First-principles data

DFT (r2SCAN) run on orthorhombic Co₅Ni₇ [Cmmm] finished: magnetisation = 1.31 T, spin polarisation at Fermi level = -67 %